DFT results

Q: What does HSE06 give for Cu on Ge's site in rutile GeO2 (space group P42/mnm) (charge +1, spin 2, about C2v symmetry, nucleus: Ge with 6 O at 1.82 to 1.98 Å, 2.94 Å from the atom with the most spin, mean of 2 alike)?
A: The nuclear quadrupole coupling constant C_Q of ⁷³Ge is 22.8 MHz, the asymmetry parameter η is 0.12, the atomic spin population (Voronoi partitioning) is -0.009 electrons, the net s-electron spin within the atom's projector augmented-wave sphere is -0.004 electrons, the p-orbital spin population in the atom's PAW sphere is -0.008 electrons and the atomic d spin population ρ_d (PAW sphere) is -0.001 electrons.

Task: estimate the HSE06 result for a defect pair of silicon incorporated on the lanthanum sublattice and germanium incorporated on the lanthanum sublattice (Si_La–Ge_La) in A-type lanthanum(III) oxide (charge +1, spin 1/2, about C1 symmetry, nucleus: Ge with 3 O at 1.80 to 1.87 Å, part of the defect and with the most spin) (remark: this charge is never the stable one).
Answer: nuclear quadrupole coupling constant C_Q of ⁷³Ge -27.7 MHz, asymmetry parameter η 0.25, atomic spin population (Voronoi partitioning) 0.496 electrons, net s-electron spin within the atom's projector augmented-wave sphere 0.174 electrons, p-orbital spin population in the atom's PAW sphere 0.160 electrons and atomic d spin population ρ_d (PAW sphere) 0.006 electrons